Calculations on ReSiZr [P4/nmm] with r²SCAN yield a strain at the best match to diamond(001) that keeps its symmetry of 7.1 %, a smallest cell that fits diamond(001) within 2% of 57 Å², a strain at the best simple match to diamond(001) that keeps its symmetry of 7.1 % and a strain at the best simple match to diamond(001) of 7.1 %.